A surface Al atom (bonded to 4 O, and to O of the adsorbate; 1.8 Å below the adsorbate-free surface's top heavy atom) beside intact adsorbed BuPO3H2 on am-Al2O3 with a surface OH concentration of 7.2 per nm² (surface coverage 0.45 nm⁻²) was studied in r2SCAN on r2SCAN+rVV10 geometries (remark: one small patch, and a learned potential made the glass; the surface is metastable, as it has a lower form), where its Bader charge of Al (ground state) equals 2.53 e and its Bader charge of Al (with the core hole, counting its charge) equals 2.98 e.

Within r2SCAN meta-GGA, a defect pair of a Zn-for-Al substitution and a Ga-for-Al substitution in aluminum nitride (AlN) (q = -1) is found to have a Bader charge of Al (one atom 3.8 Å from the defect's centre) of 2.41 e and a Bader charge of Al (mean over 2 atoms 4.4 Å from the defect's centre) of 2.41 e.